Simulation summary

Compound  Symmetry  Case  Method  Result
YScAl2N4  R3m, #160  point defect Zr_Y, 1 out of 4  r2SCAN  theoretical maximum bandgap in the neighbourhood of the Fermi energy 0.456 eV; theoretical occupied-unoccupied gap 0.000 eV
AgIn8  I4/mmm  (100) surface, 4.9 Å film  HSE06  work function Φ 4.23 eV